| formula | space group | case | functional | remark | result |
|---|---|---|---|---|---|
| magnesium zirconium titanium oxide Mg₂ZrTiO₆ | C2/m, monoclinic | - | DFT (PBEsol) | - | lowest optical phonon at the zone centre (negative if imaginary) -128.7 cm⁻¹; mean electronic relative permittivity 5.317; long-wavelength refractive index (mean over directions) 2.306 |
| zirconium nickel silicide ZrNi₂Si₂ | I4/mmm, tetragonal | - | hybrid DFT (HSE06) | - | lowest optical phonon at the zone centre (negative if imaginary) 171.8 cm⁻¹ |
| intermetallic Ti₃ReNi₂ | P4/mmm, tetragonal | uniaxial strain ∥ [100]: -3% | hybrid DFT (HSE06) | - | lowest optical phonon at the zone centre (negative if imaginary) 98.27 cm⁻¹ |
| Pt2Cu3Al3 | P-62m | - | DFT (PBEsol) | - | lowest optical phonon at the zone centre (negative if imaginary) 76.57 cm⁻¹; resistivity from phonons at 300 K (in the basal plane) 10.73 μΩ cm; resistivity from phonons at 300 K (along c) 13.70 μΩ cm; electron-phonon coupling constant λ 0.316; electrons' mean free path at 300 K 13.30 nm |
| Ge3Si3C2 | Pmm2 | at 4.5 GPa | GFN1-xTB (tight binding) | - | lowest optical phonon at the zone centre (negative if imaginary) 69.69 cm⁻¹ |
| GaAl₃N₃As | Cm, monoclinic | at p = 6 GPa | SevenNet-0 (machine-learned potential) | - | lowest optical phonon at the zone centre (negative if imaginary) 89.11 cm⁻¹ |
| Sn₂S₂SeTe | P3m1, trigonal | - | rVV10 | - | lowest optical phonon at the zone centre (negative if imaginary) 23.84 cm⁻¹ |
| Cu₂Ga₂STe₃ | C2, monoclinic | +1.8% shear, axes [100] and [010] | hybrid DFT (HSE06) | - | lowest optical phonon at the zone centre (negative if imaginary) 61.23 cm⁻¹ |
| Ag₂GeTe₂S | Cmc2₁, orthorhombic | at p = 1 GPa | PET-OMat-S+D3(BJ) (machine-learned potential) | - | lowest optical phonon at the zone centre (negative if imaginary) 12.40 cm⁻¹ |
| Mn2FeIn | P4/mmm | - | HISS | doubtful: this method may have relaxed the cell to another structure than the given one | lowest optical phonon at the zone centre (negative if imaginary) 137.5 cm⁻¹ |
| ZnTlAlSe₃Te | P1, triclinic | - | DFT (r2SCAN) | - | lowest optical phonon at the zone centre (negative if imaginary) 56.27 cm⁻¹ |
| RbLi₂SbBr₆ | R3̄, rhombohedral | (0001) biaxial strain, ε = -1.6% | PET-MAD-S 1.6 (machine-learned potential) | - | lowest optical phonon at the zone centre (negative if imaginary) 38.16 cm⁻¹ |